Simulation summary

At the HSE06 hybrid DFT level, Sn substituting for Al (site 3 of 3) in Al6As5Sb (space group P-4m2) (1 in 12) shows a calculated maximum gap around the Fermi energy of 1.228 eV and a calculated HOMO-LUMO gap of 0.000 eV.
According to r2SCAN meta-GGA, Au substituting for Mn in Mg2MnO3 (space group Immm) (1 in 6) has a cell parameter a of 3.024 Å, a lattice parameter b of 4.316 Å, a lattice parameter c of 9.185 Å, a mean distance between the dopant and its 6 nearest neighbours of 2.378 Å and a per-atom volume change ΔV/V_0 of 1.621 %.
At the N12 level, the (10-10) surface of LaRhSn (space group P-62m) (19.3 Å film) (remark: doubtful: it includes the strain energy of another functional's geometry) shows a surface energy γ of 1.19 J/m^2.
According to HSE06 hybrid DFT, the (11-20) surface plane of Pb1 Se2 Sn2 Te1 (space group P3m1, no. 156) (4.3 Å thick) has a mean NN distance of 2.808 Å, a film thickness t from the outermost nuclear positions of 2.216 Å and a minimum atomic pair distance r_min of 2.746 Å.
According to DFT (PBEsol), Na_Ca (site 1 of 2) in Ca1 Mo1 O4 (space group C2/m, no. 12) (substitution level 1/4) has a cell parameter a of 10.71 Å, a lattice parameter b of 10.33 Å, a lattice parameter c of 7.448 Å, a mean distance between the dopant and its 6 nearest neighbours of 2.417 Å and a per-atom volume change ΔV/V_0 of 0.748 %.
According to DFT-LDA, the (100) surface plane of Au1 Cu1 Ni2 (space group I-4m2, no. 119) (7.3 Å thick) has a net magnetization of 0.23 Bohr magnetons per atom.
At the r2SCAN meta-GGA level, Pb_Ga in Ga3 La1 (space group P63/mmc, no. 194) (substitution level 1/18) shows a cell parameter a of 6.679 Å, a lattice parameter c of 4.583 Å, a mean distance between the dopant and its 6 nearest neighbours of 2.933 Å and a per-atom volume change ΔV/V_0 of 2.151 %.
At the MGGAC level, the (001) surface of Fe3N2 (space group Pnma) (22.0 Å film) shows a net magnetization of 1.72 Bohr magnetons per atom.
According to r2SCAN meta-GGA, Ge6 Ti5 Zr5 (space group Amm2, no. 38) has a cell parameter a of 5.361 Å, a lattice parameter b of 13.46 Å and a lattice parameter c of 7.890 Å.
According to r2SCAN meta-GGA, Sn2 Zn1 (space group Fm-3m, no. 225) has a cell parameter a of 6.686 Å.
At the HSE12s level, Ta_Hf in a sheet of Hf1 S6 Zr2 (substitution level 1/4) (remark: doubtful: the k-mesh, or the interpolation on it, may be too coarse) shows a total magnetization of the cell of 1 Bohr magnetons and a largest local magnetic moment (spin contribution) of 0.268 Bohr magnetons.
At the r2SCAN meta-GGA level, the (110) surface plane of Bi1 In1 Ni1 (space group F-43m, no. 216) (6.7 Å thick) shows a surface energy γ of 0.62 J/m^2.
According to rMS-RPBEl, the (001) surface plane of Sb1 U1 (space group Fm-3m, no. 225) (9.1 Å thick) (remark: doubtful: it includes the strain energy of another functional's geometry) has a surface energy γ of 0.64 J/m^2.
According to r2SCAN meta-GGA, the (001) surface of Ir2Co (space group C2/m) (12.0 Å film) has a D(E) averaged from about 0.2 eV below to about 0.2 eV above E_F of 1.054 states/eV per atom, a spin polarization near E_F of -6.54 % and a largest local magnetic moment (spin contribution) of 2.109 Bohr magnetons.
At the rSCAN level, Al1 Ga1 In1 N4 Sc1 (space group Pm, no. 6) shows a ΔE_mix vs. Pm ScIn2AlN4 and Pm ScGa2AlN4 of 38.79 meV atom⁻¹.
At the DFT (PBEsol) level, Ni1 O1 Te1 (space group P4/nmm, no. 129) shows a cell parameter a of 3.712 Å and a lattice parameter c of 7.635 Å.